Task: estimate the r2SCAN meta-GGA result for tetragonal NbPd5Cu2 in I4/mmm.
Answer: modulus of the copper nuclear quadrupole coupling e²Qq/h 2.88 MHz and highest-frequency Cu NQR line 1.44 MHz

Task: estimate the r2SCAN meta-GGA result for orthorhombic HfCuGa2 in Cmcm.
Answer: modulus of the copper nuclear quadrupole coupling e²Qq/h 14.9 MHz, highest-frequency Cu NQR line 7.43 MHz, electric field gradient (EFG) V_zz at gallium nuclei 5.44 ×10²¹ V/m², η of the EFG at Ga 0.18, modulus of the gallium nuclear quadrupole coupling e²Qq/h 22.5 MHz and highest-frequency Ga NQR line 11.3 MHz

Q: What does r2SCAN meta-GGA give for tetragonal PtSO4 in P4_2/m?
A: The modulus of the oxygen nuclear quadrupole coupling e²Qq/h is 8.97 MHz and the highest-frequency O NQR line is 2.55 MHz.

Task: estimate the r2SCAN meta-GGA result for tetragonal SrMnAs2 in P4/nmm.
Answer: modulus of the manganese nuclear quadrupole coupling e²Qq/h 13.6 MHz and highest-frequency Mn NQR line 4.09 MHz

Q: What does r²SCAN+U+rVV10 give for trigonal Rb2LiCrCl6 in P-3m1?
A: The modulus of the lithium nuclear quadrupole coupling e²Qq/h is 0.042 MHz, the highest-frequency Li NQR line is 0.021 MHz, the electric field gradient (EFG) V_zz at chromium nuclei is -0.067 ×10²¹ V/m², the η of the EFG at Cr is 0.02, the modulus of the chromium nuclear quadrupole coupling e²Qq/h is 0.243 MHz and the highest-frequency Cr NQR line is 0.122 MHz.

Task: estimate the r2SCAN meta-GGA result for monoclinic AgUVO6 in P2_1/c.
Answer: modulus of the vanadium nuclear quadrupole coupling e²Qq/h 1.72 MHz and highest-frequency V NQR line 0.367 MHz

Task: estimate the r²SCAN+U result for tetragonal MnPtHfO6 in P4_2nm.
Answer: modulus of the hafnium nuclear quadrupole coupling e²Qq/h 1015 MHz and highest-frequency Hf NQR line 199 MHz

Q: What does r²SCAN+U give for rhombohedral LuCoO2 in R-3m?
A: The modulus of the cobalt nuclear quadrupole coupling e²Qq/h is 56.1 MHz, the highest-frequency Co NQR line is 12.0 MHz, the electric field gradient (EFG) V_zz at oxygen nuclei is 3.03 ×10²¹ V/m², the η of the EFG at O is 0.01, the modulus of the oxygen nuclear quadrupole coupling e²Qq/h is 1.87 MHz and the highest-frequency O NQR line is 0.562 MHz.

Task: estimate the r2SCAN meta-GGA result for tetragonal Sr2CaSiO in P4/mmm.
Answer: modulus of the calcium nuclear quadrupole coupling e²Qq/h 4.76 MHz, highest-frequency Ca NQR line 1.02 MHz, electric field gradient (EFG) V_zz at silicon nuclei -1.78 ×10²¹ V/m², η of the EFG at Si 0.00, electric field gradient (EFG) V_zz at oxygen nuclei 1.52 ×10²¹ V/m² and η of the EFG at O 0.00

Task: estimate the r2SCAN meta-GGA result for orthorhombic SrCoZn in Imma.
Answer: modulus of the cobalt nuclear quadrupole coupling e²Qq/h 29.9 MHz, highest-frequency Co NQR line 5.96 MHz, electric field gradient (EFG) V_zz at zinc nuclei -6.60 ×10²¹ V/m², η of the EFG at Zn 0.33, modulus of the zinc nuclear quadrupole coupling e²Qq/h 19.5 MHz and highest-frequency Zn NQR line 5.72 MHz

Q: What does r2SCAN meta-GGA give for Y2Sc2Ga2O in I4/mmm?
A: The modulus of the oxygen nuclear quadrupole coupling e²Qq/h is 1.55 MHz and the highest-frequency O NQR line is 0.466 MHz.

Task: estimate the r2SCAN meta-GGA result for orthorhombic Cu(AsF6)F in Imma.
Answer: modulus of the arsenic nuclear quadrupole coupling e²Qq/h 66.3 MHz and highest-frequency As NQR line 33.2 MHz